reaction Ni(iPr-amd)2* → Ni(iPr-amd)* + iPr-amd* on Al/Ni-terminated NiAl(110) precovered with 7.3 CH3 per nm², 1.64 nm² cell, iPr-amd: N,N'-diisopropylacetamidinate by RPBE//rev-vdW-DF2 (remark: the barrier may be too high, as the path starts above the reactants' lowest state; only an estimate, as no saddle converged; the reactant is unbound in this method, so this means little) → transition-state energy relative to the adsorbed reactant 3.73 eV
the reaction Hf(NH2)Br4* → Hf(NH)Br4* + H* on Hf/N-terminated HfN(100) by RPBE//rev-vdW-DF2 → transition-state energy relative to the adsorbed reactant 1.41 eV
the reaction Rh(hfac)(CO)2* → Rh(CF3C(O)CC(CF3)O)(CO)2* + H* on Rh(211) precovered with 5.6 NH per nm², 1.78 nm² cell, hfac: hexafluoroacetylacetonate by optB88-vdW//rev-vdW-DF2 (remark: the same calculation in rev-vdW-DF2 missed its lab check on clean surfaces' barriers) → transition-state energy relative to the adsorbed reactant 1.34 eV, transition-state energy referenced to the vapour-phase reactant -1.30 eV
bond scission in SiHCl3* giving SiHCl2* + Cl* on Si-terminated tetragonal MoSi2(112) after adsorption of an additional 16.9 Si atoms nm⁻², surface cell area 1.24 nm² by RPBE//rev-vdW-DF2 (remark: the surface itself rearranges; the layer rearranges into a lower form than its reference; the layer has a lower arrangement that the search missed; counts from the reactant's rearranged layer; the top may be too high, as its layer is in a higher form than the reactant's; the reactant is unbound in this method, so this means little) → transition-state energy relative to the adsorbed reactant 0.68 eV